| crystal | case | functional | remark | average hopping distance along the lowest-barrier endless path [Å] |
|---|---|---|---|---|
| an extra Ar atom in amorphous Ti35Al15N50 | mean over cells | r2SCAN on a learned potential's geometries | an unconverged hop may be higher; a learned potential made the glass | 1.4 |
| additional O atom in a-Pd₈₀Si₂₀ | ensemble average over cells | r2SCAN on a learned potential's geometries | a learned potential made the glass | 1.3 |
| an extra C atom in amorphous Al60Ti40 | mean over cells | r2SCAN on a learned potential's geometries | a learned potential made the glass | 1.6 |
| an extra F atom in amorphous Ta50C25N25 | mean over cells | r2SCAN on a learned potential's geometries | an unconverged hop may be higher; a learned potential made the glass | 1.3 |